First-principles data

Ta3Zr in #225 by hybrid DFT (HSE06) → atomic volume 19 Å³/atom